{"compound": "Pb2MgWO6", "space_group": "Fm-3m", "system": "(110) surface, ending in 2 O over Pb2MgWO2, from the bulk band edges", "method": "r2SCAN", "E_vac − E_VBM [eV]": 6.62}
{"compound": "Dy2Co(SO4)2(TeO3)2", "space_group": "P-1", "system": "(001) surface, ending in half a plane of Co over O, from the bulk band edges", "method": "r2SCAN+U", "remark": "4f levels left out", "E_vac − E_VBM [eV]": 6.03}